Calculated properties

| Compound | Symmetry | Theory | Result |
|---|---|---|---|
| Cr4SnGeC2 | P-6m2 | r2SCAN+SOC | magnetic anisotropy constant K -0.058 MJ/m³; magnetocrystalline anisotropy (MCA) -0.0092 meV per magnetic atom |
| Fe4MnZr5 | P4/mmm | r2SCAN+SOC | magnetic anisotropy constant K 0.19 MJ/m³; magnetocrystalline anisotropy (MCA) 0.039 meV per magnetic atom |
| FeMoNiRh | I-4m2 | r2SCAN+SOC | magnetic anisotropy constant K 0.76 MJ/m³; magnetocrystalline anisotropy (MCA) 0.25 meV per magnetic atom; magnetocrystalline anisotropy field μ₀H_A 3.2 T; dimensionless magnetic hardness (κ) 1.63; theoretical maximum energy product 72 kJ/m³ |
| Ge2MnNi9 | P4/mmm | r2SCAN+SOC | magnetic anisotropy constant K -0.017 MJ/m³; magnetocrystalline anisotropy (MCA) -0.0024 meV per magnetic atom |
| C14H32Gd2O28 | P-1 | r2SCAN+SOC | magnetic anisotropy constant K 0.015 MJ/m³; magnetocrystalline anisotropy (MCA) 0.030 meV per magnetic atom |
| Sc2MnRh9 | P4/mmm | r2SCAN+SOC | magnetic anisotropy constant K 0.053 MJ/m³; magnetocrystalline anisotropy (MCA) 0.058 meV per magnetic atom |
| Sc5Co2Sb | I4/mcm | r2SCAN+SOC | magnetic anisotropy constant K 0.11 MJ/m³; magnetocrystalline anisotropy (MCA) 0.057 meV per magnetic atom |
| Fe8Nb3W | P3m1 | r2SCAN+SOC | magnetic anisotropy constant K 0.17 MJ/m³; magnetocrystalline anisotropy (MCA) 0.021 meV per magnetic atom |
| FePt2V2 | C2/m | r2SCAN+SOC | magnetic anisotropy constant K 2.42 MJ/m³; magnetocrystalline anisotropy (MCA) 0.35 meV per magnetic atom |
| O9Ti3V2 | C2/c | r2SCAN+SOC | magnetic anisotropy constant K 0.12 MJ/m³; magnetocrystalline anisotropy (MCA) 0.055 meV per magnetic atom |
| CoIr3Ga4 | I4/mmm | r2SCAN+SOC | magnetic anisotropy constant K 2.00 MJ/m³; magnetocrystalline anisotropy (MCA) 1.3 meV per magnetic atom |
| CoNi5Pt6 | Cmmm | r2SCAN+SOC | magnetic anisotropy constant K 0.30 MJ/m³; magnetocrystalline anisotropy (MCA) 0.050 meV per magnetic atom |
| CaMnOS | Pnma | r2SCAN+SOC | magnetic anisotropy constant K 0.0099 MJ/m³; magnetocrystalline anisotropy (MCA) 0.0045 meV per magnetic atom |
| Co2Ga2Mn2NiRh | P-4m2 | r2SCAN+SOC | magnetic anisotropy constant K 0.094 MJ/m³; magnetocrystalline anisotropy (MCA) 0.011 meV per magnetic atom; magnetocrystalline anisotropy field μ₀H_A 0.21 T; dimensionless magnetic hardness (κ) 0.31; theoretical maximum energy product 152 kJ/m³ |
| F6NaOs | Fm-3m | r2SCAN+SOC | magnetic anisotropy constant K -0.097 MJ/m³; magnetocrystalline anisotropy (MCA) -0.087 meV per magnetic atom |
| CGe2Mn6N | P-4m2 | r2SCAN+SOC | magnetic anisotropy constant K 0.14 MJ/m³; magnetocrystalline anisotropy (MCA) 0.019 meV per magnetic atom |
| C20H20Cl2MnN4O2 | P-1 | r2SCAN+SOC | magnetic anisotropy constant K 0.0031 MJ/m³; magnetocrystalline anisotropy (MCA) 0.0092 meV per magnetic atom |
| CCr2Ge MAX phase | P63/mmc | r2SCAN+SOC | magnetic anisotropy constant K -0.13 MJ/m³; magnetocrystalline anisotropy (MCA) -0.020 meV per magnetic atom |
| Mn6NiPt | P4/mmm | r2SCAN+SOC | magnetic anisotropy constant K -0.35 MJ/m³; magnetocrystalline anisotropy (MCA) -0.040 meV per magnetic atom |
| MnPt5Sb | P4/mmm | r2SCAN+SOC | magnetic anisotropy constant K -0.33 MJ/m³; magnetocrystalline anisotropy (MCA) -0.24 meV per magnetic atom |
| Fe14IrMn | Cmmm | r2SCAN+SOC | magnetic anisotropy constant K 0.23 MJ/m³; magnetocrystalline anisotropy (MCA) 0.018 meV per magnetic atom |
| CuPdPt4 | P4/mmm | r2SCAN+SOC | magnetic anisotropy constant K -0.82 MJ/m³; magnetocrystalline anisotropy (MCA) -0.15 meV per magnetic atom |
| F6NaTiV | C2/c | r2SCAN+SOC | magnetic anisotropy constant K 0.053 MJ/m³; magnetocrystalline anisotropy (MCA) 0.020 meV per magnetic atom |
| Co2IrNi5 | Immm | r2SCAN+SOC | magnetic anisotropy constant K 4.84 MJ/m³; magnetocrystalline anisotropy (MCA) 0.39 meV per magnetic atom; magnetocrystalline anisotropy field μ₀H_A 12 T; dimensionless magnetic hardness (κ) 2.35; theoretical maximum energy product 218 kJ/m³ |
| CrFe11La | Imm2 | r2SCAN+SOC | magnetic anisotropy constant K 0.20 MJ/m³; magnetocrystalline anisotropy (MCA) 0.019 meV per magnetic atom; magnetocrystalline anisotropy field μ₀H_A 0.32 T; theoretical maximum energy product 325 kJ/m³ |
| AsNi5Pt6 | Immm | r2SCAN+SOC | magnetic anisotropy constant K 1.17 MJ/m³; magnetocrystalline anisotropy (MCA) 0.24 meV per magnetic atom; magnetocrystalline anisotropy field μ₀H_A 6.9 T; dimensionless magnetic hardness (κ) 2.86; theoretical maximum energy product 36 kJ/m³ |
| Fe5Ir | P4/mmm | r2SCAN+SOC | magnetic anisotropy constant K 0.089 MJ/m³; magnetocrystalline anisotropy (MCA) 0.0082 meV per magnetic atom |
| Al2Fe9Ta | P4/mmm | r2SCAN+SOC | magnetic anisotropy constant K 0.36 MJ/m³; magnetocrystalline anisotropy (MCA) 0.037 meV per magnetic atom; magnetocrystalline anisotropy field μ₀H_A 0.58 T; dimensionless magnetic hardness (κ) 0.44; theoretical maximum energy product 443 kJ/m³ |
| CrIrMoNi | Pmmm | r2SCAN+SOC | magnetic anisotropy constant K 4.75 MJ/m³; magnetocrystalline anisotropy (MCA) 1.6 meV per magnetic atom; magnetocrystalline anisotropy field μ₀H_A 56 T |
| TiAl | Pmma | r2SCAN+SOC | magnetic anisotropy constant K 0.026 MJ/m³; magnetocrystalline anisotropy (MCA) 0.0053 meV per magnetic atom |
| Co12Mn5Y2 | R-3m | r2SCAN+SOC | magnetic anisotropy constant K 0.64 MJ/m³; magnetocrystalline anisotropy (MCA) 0.060 meV per magnetic atom; magnetocrystalline anisotropy field μ₀H_A 0.98 T; dimensionless magnetic hardness (κ) 0.55; theoretical maximum energy product 537 kJ/m³ |
| F6MnSr | P-31c | r2SCAN+SOC | magnetic anisotropy constant K -0.069 MJ/m³; magnetocrystalline anisotropy (MCA) -0.050 meV per magnetic atom |